Calculated properties

SnSi₅ in Fmm2, No. 42, germanium replacing silicon (Ge_Si) (site 6 of 7), site fraction 1/30 by DFT-HSE06 (remark: doubtful) -> computed gap between filled and empty levels 0.716 eV
NaSbSeTe in R3m, No. 160, neutral selenium-on-antimony antisite defect (Se_Sb), 28-atom host supercell by DFT-HSE06 -> computed gap between filled and empty levels 0.451 eV, largest spin moment on one atom 0.174 μB
CdZnSSe in R3m, No. 160, neutral zinc vacancy defect (Vac_Zn), 28-atom host supercell by HSEsol (remark: doubtful: the step to a band edge, which was taken from another method's bands, may not hold here) -> computed gap between filled and empty levels 0.128 eV
Ge₃As₄ in P31c, No. 159, neutral arsenic-on-germanium antisite defect (As_Ge) (site 2 of 2), 28-atom host supercell by DFT-PBEsol -> computed gap between filled and empty levels 0.000 eV
Cd₃Hg₃Se₅Te in P3m1, No. 156 by LAK -> computed gap between filled and empty levels 0.000 eV
Sc₂InGa₃N₆ in Pm, No. 6, tin replacing gallium (Sn_Ga) (site 3 of 3), site fraction 1/6 by DFT-PBEsol -> computed gap between filled and empty levels 0.000 eV
CuAu-type InGaAs₂, neutral indium vacancy defect (Vac_In), 32-atom host supercell by DFT-PBEsol (remark: doubtful: the moment doesn't fit the electron count, so bands are partly filled on this k-mesh) -> computed gap between filled and empty levels 0.000 eV
InAlO₃ in R32, No. 155, nitrogen replacing oxygen (N_O) (next to 2 Al and 2 In), site fraction 1/24 by DFT (LDA) -> computed gap between filled and empty levels 0.465 eV
In₃Ga₂As₅ in Cm, No. 8, neutral gallium-on-indium antisite defect (Ga_In) (site 3 of 3), 30-atom host supercell by DFT (LDA) -> computed gap between filled and empty levels 0.000 eV
2H-tin disulfide in P3̄m1, No. 164, phosphorus replacing sulfur (P_S), 5.56% P doping, -1.6% biaxial strain in the (0001) plane by PBE0 -> computed gap between filled and empty levels 1.245 eV, net spin moment of the cell 1 μB, largest spin moment on one atom 0.356 μB
HfSiSe in P4/nmm, neutral Si vacancy, 24-atom cell by DFT-PBE -> computed gap between filled and empty levels 0.000 eV
Mo₂S₃Se in P3m1, No. 156, neutral selenium interstitial (Seᵢ), 24-atom host supercell by PBE+D3(BJ) -> computed gap between filled and empty levels 0.000 eV